1. Mo$_{2}$S$_{2}$SeTe (P$\bar{6}$m2), neutral selenium antisite on the sulfur site (site 2 of 2), periodic cell with 36 atoms: r2SCAN+D3(BJ) average outward breathing displacement of the defect's nearest neighbours 0.044 Å, maximum host-atom displacement 0.048 Å
2. WTiMo2S8 (Imm2), neutral S_Mo, 24-atom supercell: r2SCAN+D3(BJ) average outward breathing displacement of the defect's nearest neighbours 0.046 Å, maximum host-atom displacement 0.101 Å